{"compound": "monoclinic BiIr₂Zr₂Sb", "space_group": "Pm, no. 6", "system": "antimony-121 Mössbauer spectra", "method": "DFT-r2SCAN", "average isomer shift relative to InSb [mm/s]": 2.63}
{"compound": "orthorhombic Bi₂LaSb₂", "space_group": "Cmcm, no. 63", "system": "antimony-121 Mössbauer spectra", "method": "r2SCAN+rVV10", "average isomer shift relative to InSb [mm/s]": -0.72}
{"compound": "Cs3KAu2Sb2", "space_group": "Pm", "system": "121Sb Mössbauer spectrum", "method": "r2SCAN+rVV10", "average isomer shift relative to InSb [mm/s]": 0.90}
{"compound": "orthorhombic Cu₂YSb₂", "space_group": "Cmcm, no. 63", "system": "antimony-121 Mössbauer spectra", "method": "DFT-r2SCAN", "average isomer shift relative to InSb [mm/s]": 0.17}
{"compound": "monoclinic SrBaSb₂As₂", "space_group": "Pm, no. 6", "system": "antimony-121 Mössbauer spectra", "method": "r2SCAN+rVV10", "average isomer shift relative to InSb [mm/s]": -1.24}
{"compound": "Rb4Ba2SnSb4", "space_group": "Cc", "system": "121Sb Mössbauer spectrum", "method": "r2SCAN+rVV10", "average isomer shift relative to InSb [mm/s]": 0.53}
{"compound": "triclinic CrV₃Sb₂P₆O₂₄", "space_group": "P1, no. 1", "system": "antimony-121 Mössbauer spectra", "method": "DFT-r2SCAN", "average isomer shift relative to InSb [mm/s]": -9.16}
{"compound": "HfZr3Sb4", "space_group": "R3", "system": "121Sb Mössbauer spectrum", "method": "DFT-r2SCAN", "average isomer shift relative to InSb [mm/s]": 1.01}
{"compound": "rhombohedral Sb₈S₃", "space_group": "R3̄m, no. 166", "system": "antimony-121 Mössbauer spectra", "method": "r2SCAN+rVV10", "average isomer shift relative to InSb [mm/s]": -3.97}
{"compound": "GeSbP", "space_group": "Pm", "system": "121Sb Mössbauer spectrum", "method": "r2SCAN+rVV10", "average isomer shift relative to InSb [mm/s]": -2.65}
{"compound": "tetragonal CoSmSb₂", "space_group": "P4/nmm, no. 129", "system": "antimony-121 Mössbauer spectra", "method": "DFT-r2SCAN", "average isomer shift relative to InSb [mm/s]": 0.18}
{"compound": "rhombohedral Al₄CdSb₄S", "space_group": "R3m, no. 160", "system": "antimony-121 Mössbauer spectra", "method": "r2SCAN+rVV10", "average isomer shift relative to InSb [mm/s]": 1.49}
{"compound": "monoclinic CdSb₂S₃Br₂", "space_group": "C2/m, no. 12", "system": "antimony-121 Mössbauer spectra", "method": "r2SCAN+rVV10", "average isomer shift relative to InSb [mm/s]": -6.13}
{"compound": "MgRh6Sb4", "space_group": "P-6m2", "system": "121Sb Mössbauer spectrum", "method": "DFT-r2SCAN", "average isomer shift relative to InSb [mm/s]": 2.09}
{"compound": "tetragonal PdTi₁₀Sb₅", "space_group": "I422, no. 97", "system": "antimony-121 Mössbauer spectra", "method": "DFT-r2SCAN", "average isomer shift relative to InSb [mm/s]": 2.37}
{"compound": "hexagonal Rh₆YSb₄", "space_group": "P6̄m2, no. 187", "system": "antimony-121 Mössbauer spectra", "method": "DFT-r2SCAN", "average isomer shift relative to InSb [mm/s]": 2.31}